DFT (r2SCAN) predicts that the MnCu3Al4(110) surface (space group P4/mmm) (10.3 Å film) has a magnetic moment of 0.40 μ_B/atom. hybrid DFT (HSE06) gives the CaMn4Ge6(100) surface (space group I-42m) (9.5 Å film) a magnetic moment of 1.22 μ_B/atom. DFT-PBEsol gives WNi4 (space group C2/m) a magnetic moment of 0.32 μ_B/atom. DFT (r2SCAN) predicts that a (110) thin film of HoPO4 (holmium orthophosphate) (about 10 Å thick, with S for the outermost O) has a magnetic moment of 0.67 μ_B/atom. SCAN+rVV10 gives MnPtS4 (space group P2/m) a magnetic moment of 0.50 μ_B/atom. DFT-PBEsol gives the (110) surface of Ti4CrPd3 (space group P4/mmm) (4.1 Å film) a magnetic moment of 0.13 μ_B/atom. DFT-PBEsol gives the Fe4Pd4Ni(100) surface (space group I4/mmm) (8.0 Å film) a magnetic moment of 1.53 μ_B/atom. HISS predicts that the orthorhombic perovskite samarium scandate(100) surface (5.7 Å film) has a magnetic moment of 1.00 μ_B/atom. DFT-PBEsol gives the CoPdNi2(11-20) surface (space group P-6m2) (7.7 Å film) a magnetic moment of 0.88 μ_B/atom. DFT-PBEsol gives the (010) surface of Fe5NiAl6 (space group Cmmm) (6.0 Å film) a magnetic moment of 0.68 μ_B/atom. PBEsol+SOC predicts that MnPt2Ni9 (space group P-3m1) has a magnetic moment of 0.76 μ_B/atom. hybrid DFT (HSE06) gives a (101) thin film of La3Ti2N6 (about 8 Å thick (on the ordered crystal's own axes), with Cr for the outermost Ti) a magnetic moment of 0.09 μ_B/atom. BEEF-vdW gives the (100) surface of VFePt2 (space group Pmmn) (8.6 Å film) (remark: doubtful) a magnetic moment of 0.40 μ_B/atom. DFT-PBEsol gives the Cs2IrCl4Br2(100) surface (space group I4/mmm) (14.8 Å film) a magnetic moment of 0.11 μ_B/atom. GAM predicts that a (11-20)-oriented surface of Gadox (Gd2O2S) (7.6 Å film) has a magnetic moment of 2.80 μ_B/atom. optB88-vdW+U gives Ba2UMnS4O2 (space group I4/mmm) a magnetic moment of 0.50 μ_B/atom. DFT (r2SCAN) gives the ScFeC2(100) surface (space group P4/nmm) (6.6 Å film) a magnetic moment of 0.58 μ_B/atom. DFT (r2SCAN) gives the MnBSi(010) surface (space group P21/m) (5.7 Å film) (remark: doubtful) a magnetic moment of 0.25 μ_B/atom. vdW-DF-C09 gives a (11-20)-oriented surface of KOsF6 (potassium hexafluoroosmate(V)) (space group R-3) (7.5 Å film) a magnetic moment of 0.38 μ_B/atom. vdW-DF2 gives the (100) surface of MnNi3 (space group I4/mmm) (3.5 Å film) (remark: not the ground state) a magnetic moment of 1.46 μ_B/atom. DFT-PBEsol predicts that a (001) thin film of La5RuTe4 (about 10 Å thick (on the ordered crystal's own axes), with Ti for the outermost Ru) has a magnetic moment of 0.23 μ_B/atom. DFT-PBEsol predicts that the Hf5Mn4Fe(101) surface (space group P4/mmm) (12.2 Å film) (remark: doubtful) has a magnetic moment of 0.46 μ_B/atom. DFT-PBEsol predicts that a (001) thin film of FeF2 (ferrous fluoride) (about 10 Å thick) (remark: not the ground state) has a magnetic moment of 1.33 μ_B/atom. HSE06+D3(BJ) gives VSnSe4 (space group P-1) a magnetic moment of 0.24 μ_B/atom. hybrid DFT (HSE06) gives the CrAl3(0001) surface (space group P63/mmc) (4.5 Å film) a magnetic moment of 0.96 μ_B/atom. DFT (r2SCAN) predicts that the D03 Fe3Ge(110) surface (8.0 Å film) has a magnetic moment of 1.97 μ_B/atom. PBEsol+SOC gives Np2Rh2In (space group P4/mbm) a magnetic moment of 1.10 μ_B/atom. DFT (r2SCAN) predicts that the (10-10) surface of Ti2NiAl3 (space group P63/mmc) (8.8 Å film) has a magnetic moment of 0.42 μ_B/atom. mBEEF gives Mg4Sc4CoNi (space group Cmmm) a magnetic moment of 0.15 μ_B/atom. DFT-PBEsol gives VFe4Pt5 (space group P4/mmm) a magnetic moment of 1.24 μ_B/atom. BEEF-vdW predicts that a free-standing 2D crystal of HgIrCl6 (space group C2) (1 layer) has a magnetic moment of 0.12 μ_B/atom. optB88-vdW gives the SrFeB(100) surface (space group P4/nmm) (3.7 Å film) (remark: doubtful) a magnetic moment of 0.00 μ_B/atom.